DFT results

We ran r2SCAN shifted to the HSE06 gap + spin-orbit coupling on NaPbBr<sub>2</sub>Cl in Cmcm, #63 and found that its refractive index in the long-wavelength limit is 2.11, its ion-clamped dielectric constant is 4.43, its 589 nm refractive index is 2.20, its long-wavelength refractive-index anisotropy is 0.127, its refractive-index anisotropy at 589 nm is 0.166 and its Abbe coefficient is 15.

We ran r2SCAN+rVV10 on Ba3PuTe4 in Cmmm and found that its enthalpy of formation is -1.90 eV per atom.

When CeYbAl<sub>2</sub>O<sub>6</sub> in Imm2, #44 is calculated with r2SCAN+U, the enthalpy of formation is -3.59 eV per atom.

When Ti5Co4Ag in P4/mmm is calculated with r²SCAN, the optical reflectivity R at 450 nm is 51 %, the optical reflectivity R at 550 nm is 46 %, the optical reflectivity R at 633 nm is 46 % and the optical reflectivity R at 650 nm is 47 %.

When Rh<sub>2</sub>Ga<sub>5</sub> in C2/c, #15 is calculated with r²SCAN, the C11 is 193 GPa, the C12 is 58.0 GPa, the C13 is 93.8 GPa, the C22 is 207 GPa, the C23 is 81.1 GPa and the C33 is 183 GPa.

We ran r²SCAN on SrPdSn<sub>2</sub> in Cmcm, #63 and found that its real part of the dielectric constant at a wavelength of 633 nm is 3.3 and its ε<sub>2</sub> at 633 nm is 14.

When Cs2Cu2PdBr6 in C2/m is calculated with r2SCAN+rVV10, the V/N is 29.9 Å^3/atom.

When ScTiTa2C4 in P2/m is calculated with r²SCAN, the computed E<sub>gap</sub> with SO coupling is 0.00 eV.

We ran r²SCAN on ScTaFeRu in F-43m, #216 and found that its Drude plasma frequency is 2.09 eV, its √⟨v_F²⟩ is 3.15 ×10⁵ m/s and its resistivity–mean free path product (ρλ) is 39.9 ×10⁻¹⁶ Ω m².

When Nb<sub>2</sub>PtSi<sub>2</sub> in C2/m, #12 is calculated with r²SCAN, the N(E<sub>F</sub>) with SOC is 0.19 per eV per atom and the E<sub>coh</sub> (SOC) is 6.16 eV per atom.

When PdCuZn2 in P4/mmm is calculated with r²SCAN, the real part of the dielectric constant at a wavelength of 633 nm is -12 and the ε<sub>2</sub> at 633 nm is 4.9.

When Na<sub>2</sub>BaTiO<sub>4</sub> in I-42m, #121 is calculated with r²SCAN, the absolute value of the nuclear quadrupole coupling constant of barium is 28.2 MHz, the highest Ba NQR frequency is 14.1 MHz, the electric field gradient V<sub>zz</sub> at Ti is 0.87 ×10²¹ V/m², the electric field gradient asymmetry η at the titanium nucleus is 0.00, the absolute value of the nuclear quadrupole coupling constant of titanium is 5.18 MHz and the highest Ti NQR frequency is 1.11 MHz.

We ran r²SCAN on Y<sub>3</sub>RhZn in Fmmm, #69 and found that its ħω_p (intraband, unscreened) is 2.44 eV, its smallest principal Drude plasma energy ħω_p is 2.11 eV, its lowest plasmon energy ħω_pl is 12.26 eV, its −ε′/ε″ (633 nm) is 0.28, its solar absorptance of an opaque sample is 43 % and its luminous transmittance of a 10 nm thick film is 32 %.

When ZrPd12Bi3 in P4/mmm is calculated with r²SCAN, the real part of the dielectric constant at a wavelength of 633 nm is -0.90 and the ε<sub>2</sub> at 633 nm is 34.

When CoMnFeS4 in P4122 is calculated with HSE06, the computed band-gap energy is 0.00 eV.

When Y5GaS9 in P-1 is calculated with r2SCAN+rVV10, the mean atoms-in-molecules (AIM) basin volume for Y is 14.4 Å3, the mean atoms-in-molecules (AIM) basin volume for Ga is 13.1 Å3 and the mean atoms-in-molecules (AIM) basin volume for S is 32.6 Å3.

We ran r²SCAN on K<sub>4</sub>PtO<sub>4</sub> in I4/m, #87 and found that its enthalpy of formation is -1.27 eV per atom.

When BaCu<sub>3</sub>Zn in P2<sub>1</sub>/m, #11 is calculated with r²SCAN, the electric field gradient V<sub>zz</sub> at Ba is -4.83 ×10²¹ V/m², the electric field gradient asymmetry η at the barium nucleus is 0.96, the absolute value of the nuclear quadrupole coupling constant of barium is 27.6 MHz, the highest Ba NQR frequency is 15.7 MHz, the electric field gradient V<sub>zz</sub> at Zn is -5.43 ×10²¹ V/m² and the electric field gradient asymmetry η at the zinc nucleus is 0.56.

We ran r2SCAN+rVV10 on C<sub>12</sub>H<sub>9</sub>ClMnN<sub>8</sub> in P-1, #2 and found that its C45 is 2.3 GPa, its C46 is -1.1 GPa and its C56 is -1.6 GPa.

When Ba<sub>6</sub>SnN<sub>2</sub> in C2/c, #15 is calculated with r2SCAN+rVV10, the closest Ba–N contact distance is 2.57 angstrom and the closest Ba–Sn contact distance is 3.78 angstrom.

When HfTiSi in P-62m, #189 is calculated with r²SCAN, the Drude plasma frequency is 2.80 eV, the √⟨v_F²⟩ is 3.51 ×10⁵ m/s, the resistivity–mean free path product (ρλ) is 22.4 ×10⁻¹⁶ Ω m², the minimum plasma frequency is 1.86 eV, the maximum plasma frequency is 4.08 eV and the resistivity scaling figure of merit ρλ for the best axis is 10.3 ×10⁻¹⁶ Ω m².

When TaV in P6<sub>3</sub>/mmc, #194 is calculated with r²SCAN, the tantalum 5d occupation number per atom is 4.1, the barycentre of the filled part of the Ta 5d band referenced to the Fermi energy is -1.67 eV, the vanadium 3d occupation number per atom is 3.9 and the barycentre of the filled part of the V 3d band referenced to the Fermi energy is -1.34 eV.

When CaSc2Ga6 in Immm is calculated with r²SCAN, the average Ca Bader charge is 1.41 e, the average Sc Bader charge is 1.45 e and the average Ga Bader charge is -0.72 e.

When Ba<sub>2</sub>RuO<sub>2</sub>Se<sub>2</sub> in C2/m, #12 is calculated with r²SCAN, the hole effective mass along the b axis is 0.73 m₀, the hole effective mass at 11° from the c axis is 7.3 m₀ and the hole effective mass at 11° from the normal to the bc plane is 19 m₀.

When MnNbO<sub>4</sub> in I-4m2, #119 is calculated with r2SCAN+U, the saturation magnetization is 0.63 T and the spin polarisation at the Fermi level is 100 %.

When Mg<sub>5</sub>In<sub>2</sub>Sn<sub>2</sub> in C2/m, #12 is calculated with r²SCAN, the N(E<sub>F</sub>) with SOC is 0.36 per eV per atom.

We ran r2SCAN+rVV10 on K<sub>2</sub>SnSbH in P2<sub>1</sub>/m, #11 and found that its hole effective mass at 4° from the c axis is 0.23 m₀, its hole effective mass at 4° from the normal to the bc plane is 1.2 m₀ and its hole effective mass along the b axis is 1.3 m₀.

We ran r2SCAN+U on Cu<sub>3</sub>MnO<sub>6</sub> in P2<sub>1</sub>/c, #14 and found that its net magnetic moment μ is 0.20 Bohr magnetons per atom.

We ran r²SCAN on ScTaSbO<sub>6</sub> in P4<sub>2</sub>nm, #102 and found that its average imaginary part of the interband relative permittivity (800–2500 nm) is 3.3.

We ran r²SCAN on CrV<sub>4</sub>Se<sub>8</sub> in F-43m, #216 and found that its saturation magnetization is 0.42 T and its spin polarisation at the Fermi level is 100 %.

We ran r²SCAN on Sc<sub>4</sub>CTe<sub>2</sub>Se in P2/m, #10 and found that its ρλ product along the least favorable axis is 53.3 ×10⁻¹⁶ Ω m².

We ran HSE06 on CoV5O12 in P1 and found that its computed band-gap energy is 0.86 eV.